Simulation summary

Q: What does EAM (force field) give for tetragonal Ag5Cu3 [P4/mmm] (-1.5% [110] uniaxial strain)?
A: The energy relative to the unstrained cell is 0.470 meV/atom and the uniaxial stress, positive in tension is -0.645 GPa.

Task: estimate the HSE06 hybrid DFT result for rhombohedral CsF6Os [R-3] (-1.5% [1-100] uniaxial strain) (remark: doubtful: two programs disagree under PBEsol).
Answer: shortest distance from Cs to its first shell of neighbours 3.144 Å

Task: estimate the r2SCAN meta-GGA result for rhombohedral SSe3TeZn5 [R3m].
Answer: mean electron mass 0.14 m_e

Task: estimate the optPBE-vdW result for Hf3Se [Cmcm].
Answer: density of states within about 0.2 eV of the Fermi level 0.670 states/eV per atom

Q: What does r2SCAN meta-GGA give for rhombohedral BeS2Se2Zn3 [R3m]?
A: The hole mass (harmonic mean over directions) is 0.409 m_e.

Task: estimate the DFT (PBEsol) result for hexagonal HfTe [P-6m2] (remark: without LO-TO splitting).
Answer: top optical phonon 186 cm-1

Q: What does HSE06 hybrid DFT give for BaGe2 [R-3m] (on the lattice of SrGe2)?
A: The calculated band gap is 0.00 eV.
In the lab, unstrained BaGe2 (orthorhombic, Pnma) shows a band gap of 1.0 eV.

Task: estimate the MVS result for HfTiOS [P-3m1].
Answer: calculated band gap 0.00 eV